[SCAN] SrPbHf2O6 (P4/mmm): average volume per atom = 13.7 A^3/atom